Computed values

Calculations on amorphous La92Hf8 oxynitride with 8% N with r2SCAN+rVV10 (remark: a learned potential made the glass) yield a volumetric mass density of 6.41 g cm⁻³. With r2SCAN+rVV10, we obtain for glassy Ge₃₀S₂₃Sb₂₁Se₂₆ (remark: a learned potential made the glass) a volumetric mass density of 4.54 g cm⁻³. Calculations on amorphous Co63Zr14Ta12Fe11 with r2SCAN (remark: a learned potential made the glass; some cells are partly ordered) yield a volumetric mass density of 9.69 g cm⁻³. Calculations on amorphous In18Ag14Te68 with r2SCAN+rVV10 (remark: a learned potential made the glass) yield a volumetric mass density of 6.25 g cm⁻³.